DFT results

crystal  symmetry  case  functional  E_vac − E_CBM [eV]
CsSnSb  C2/m  (010) surface, 8.9 Å film  HSE06  2.98
MgBeSe2 (110) surface  I-42d  8.0 Å film  MS1  2.61